{"formula": "hydroxylated MgO(111) carrying 13.1 bridging OH per square nanometre, with adsorbed O₃", "case": "molecular adsorption, coverage 1.09 nm⁻²", "xc": "r2SCAN+rVV10", "remark": "the gap nearly closes, so it's sensitive to the cell and method", "shortest hydrogen bond donated by surface O-H groups, H···O distance [angstrom]": 1.99, "largest Δr(O–O) upon adsorption [angstrom]": 0.044}
{"formula": "MeOH adsorbed on AlN(10-10), with one OH on each top Al and one H on each top N", "case": "molecular adsorption, coverage 1.08 nm⁻²", "xc": "r2SCAN+rVV10", "remark": "the surface is metastable, as it has a lower form", "shortest O-H···O hydrogen bond length, from the adsorbate's H to the acceptor [angstrom]": 1.65, "largest change in O–H bond distance upon adsorption [angstrom]": 0.032, "largest change in C–H bond distance upon adsorption [angstrom]": 0.006, "largest change in C–O bond distance upon adsorption [angstrom]": 0.003}